DFT results

| Crystal | Case | Functional | Remark | High-frequency dielectric constant perpendicular to the c axis | ε∞ (E ∥ c) |
|---|---|---|---|---|---|
| wurtzite GaN containing 8.33 at.% lutetium relative to total cations | (0001) thin film under 0% biaxial strain, one quasirandom Ga44Lu4N48 supercell | r2SCAN | the same calculation in r2SCAN+rVV10 missed its lab check | 5.51 | 5.67 |
| wurtzite AlN with Ca on 12.5% of the cation sites and Si on 12.5% of the cation sites | stress-free, one quasi-random Al36Ca6Si6N48 cell | HSE06 | the same calculation in r2SCAN+rVV10 missed its lab check | 4.31 | 4.42 |
| wurtzite Al0.67Sc0.33N containing 8.33 at.% indium relative to total cations | fully relaxed, single Al28Sc16In4N48 SQS | r²SCAN+rVV10 | this method missed its lab check | 5.14 | 5.40 |
| Zn/O co-substituted wurtzite Al0.67Sc0.33N (2.08% of cation sites Zn, 2.08% of anion sites O) | fully relaxed, single Al31Sc16ZnN47O SQS | HSE06 | the same calculation in r2SCAN+rVV10 missed its lab check | 4.73 | 4.99 |
| wurtzite AlN containing 4.17 at.% yttrium relative to total cations | fully relaxed, single Al46Y2N48 SQS | r²SCAN+rVV10 | this method missed its lab check | 4.33 | 4.50 |
| wurtzite polymorph of Al0.67Sc0.33N with As substituting for 4.17 of every 100 anions | fully relaxed, single Al32Sc16N46As2 SQS | PBEsol | the same calculation in r2SCAN+rVV10 missed its lab check | 5.70 | 6.20 |
| Sr/Sn co-substituted wurtzite GaN with cation-site fractions of 25% Sr and 25% Sn | fully relaxed, single Ga24Sr12Sn12N48 SQS | HSE06 | the same calculation in r2SCAN+rVV10 missed its lab check | 5.88 | 5.99 |
| wurtzite GaN containing 25 at.% scandium relative to total cations | (0001) thin film under -1% biaxial strain, one quasirandom Ga36Sc12N48 supercell | PBEsol | the same calculation in r2SCAN+rVV10 missed its lab check | 6.10 | 6.33 |
| Sr/Ti co-substituted wurtzite AlN with cation-site fractions of 12.5% Sr and 12.5% Ti | fully relaxed, single Al36Sr6Ti6N48 SQS | r²SCAN+rVV10 | this method missed its lab check | 5.12 | 5.33 |
| wurtzite AlN with 16.7% Y on the cation sublattice, the Y atoms occupying only every other basal plane | Al40Y8N48 supercell, cell shape and volume relaxed to zero stress | HSE06 | the same calculation in r2SCAN+rVV10 missed its lab check | 4.62 | 4.63 |
| wurtzite Zn0.67Mg0.33O with Ca on 4.17% of the cation sites | stress-free, one quasi-random Zn30Mg16Ca2O48 cell | LDA | the same calculation in r2SCAN+rVV10 missed its lab check | 3.95 | 4.03 |
| Zn/Ge co-substituted wurtzite GaN with cation-site fractions of 4.17% Zn and 4.17% Ge | fully relaxed, single Ga44Zn2Ge2N48 SQS | HSE06 | the same calculation in r2SCAN+rVV10 missed its lab check | 5.11 | 5.25 |
| wurtzite GaN containing 33.3 at.% antimony relative to total cations | fully relaxed, single Ga32Sb16N48 SQS | LDA | the same calculation in r2SCAN+rVV10 missed its lab check | 9.40 | 10.88 |
| Mg/V co-substituted wurtzite AlN with cation-site fractions of 25% Mg and 12.5% V | fully relaxed, single Al30Mg12V6N48 SQS | LDA | the same calculation in r2SCAN+rVV10 missed its lab check; the gap is narrow, which makes responses unsure | 5.88 | 6.79 |
| wurtzite-structure AlN with 6.25% cation-site occupancy by silicon and 2.08% charge-compensating metal-site vacancies | (0001) thin film under -1% biaxial strain, one quasirandom Al44Si3N48 supercell | r²SCAN+rVV10 | this method missed its lab check | 4.18 | 4.39 |
| O-doped wurtzite AlN with O on 6.25% of anion sites and charge-compensating vacancies on 2.08% of cation sites | film orientation: (0001), biaxial strain: 0%, cell: Al47N45O3 | PBEsol | the same calculation in r2SCAN+rVV10 missed its lab check | 4.43 | 4.64 |
| wurtzite AlN containing 41.7 at.% scandium relative to total cations | fully relaxed, single Al28Sc20N48 SQS | LDA | the same calculation in r2SCAN+rVV10 missed its lab check | 5.58 | 5.94 |
| wurtzite AlN containing 20.8 at.% boron relative to total cations | fully relaxed, single Al38B10N48 SQS | LDA | the same calculation in r2SCAN+rVV10 missed its lab check | 4.62 | 4.82 |
| wurtzite Al0.75Sc0.25N containing 12.5 at.% yttrium relative to total cations | fully relaxed, single Al30Sc12Y6N48 SQS | r²SCAN+rVV10 | this method missed its lab check | 5.13 | 5.35 |
| wurtzite GaN containing 16.7 at.% yttrium relative to total cations | (0001) thin film under +3% biaxial strain, one quasirandom Ga40Y8N48 supercell | PBEsol | the same calculation in r2SCAN+rVV10 missed its lab check | 6.53 | 6.54 |
| wurtzite AlN with Zn on 8.33% of the cation sites and Zr on 8.33% of the cation sites | (0001) film at 0% biaxial strain, one quasi-random Al40Zn4Zr4N48 cell | LDA | the same calculation in r2SCAN+rVV10 missed its lab check | 5.04 | 5.36 |
| wurtzite polymorph of AlN with P substituting for 8.33 of every 100 anions | Al48P4N44 supercell, cell shape and volume relaxed to zero stress | HSE06 | the same calculation in r2SCAN+rVV10 missed its lab check | 4.52 | 4.81 |
| wurtzite Al0.75Sc0.25N with Mg on 2.08% of the cation sites and Si on 2.08% of the cation sites | stress-free, one quasi-random Al34Sc12SiMgN48 cell | PBEsol | the same calculation in r2SCAN+rVV10 missed its lab check | 5.20 | 5.48 |
| wurtzite Al0.75Sc0.25N with As on 8.33% of the anion sites | stress-free, one quasi-random Al36Sc12N44As4 cell | r2SCAN | the same calculation in r2SCAN+rVV10 missed its lab check | 5.42 | 5.87 |